r2SCAN+rVV10 gives a short-circuited metal-ferroelectric-metal capacitor of P4mm PbTiO$_3$(001) with SrO-terminated SrRuO$_3$(001) as the metal (17 cation planes thick, ending in TiO2, cubic perovskite SrRuO3 strained to fit the film, abrupt single-domain model) (remark: not checked against measurements; carriers spilled into the film in r2SCAN+rVV10, so barriers and fields reflect a pinned band edge, not the interface) an out-of-plane polarization in the film's middle as a share of the bulk's of 50 %.

r2SCAN+rVV10 gives a polar o-phase (Pca21) HfO$_2$ (111) layer between two grounded Al (111) contacts (6 cation planes thick, fcc Al strained to fit the film, abrupt single-domain model, polarization counted from cubic fluorite) (remark: not checked against measurements) an out-of-plane polarization in the film's middle as a share of the bulk's of 105 %.